Simulation summary

r2SCAN-D4//ωB97X-D3(BJ) predicts that the gas-phase dissociative ionization e⁻ + GeF4(OMe2) → GeF4⁺ + Me2O + 2 e⁻ (remark: not checked against measurements) has a thermochemical threshold energy at 0 K of 14.80 eV. LAK on r2SCAN geometries predicts that an O atom (bonded to 4 In at 2.09 to 2.26 Å) in amorphous In-Zn oxide (In:Zn = 1:1) (defect-free, quenched sample 4) (remark: such values missed their lab check; a learned potential made the glass) has a quadrupole coupling C_Q of ¹⁷O of -3.05 MHz. r2SCAN on HSE06 geometries predicts that Zr substituting for Si in β-Si₃N₄ (charge -1, spin 1/2, about Cs symmetry, nucleus: Si with 4 N at 1.66 to 1.77 Å, 2.94 Å from the atom with the most spin) (remark: the isotropic part lacks core polarization) has an isotropic ²⁹Si hyperfine coupling a of -24.3 MHz and an axial ²⁹Si hyperfine coupling b (A∥ = a + 2b) of -0.87 MHz. PBEsol predicts that the band of the bend of SiH bonded to Cl and two Ge (mixed with the wag of SiH2 bonded to two Ge; the lower in wavenumber of 2 such; one mode per cell) at the reacting site before the step Cl* + H* → HCl(g) (with both atoms from the first of two neighbouring top atoms that aren't dimerised (SiH-Cl and SiH-H); each site atom also has an outer H) on otherwise H-covered Ge(001)-2×1, with its top layer of Si (2.6 nm² cell) has a harmonic wavenumber of 620 cm-1.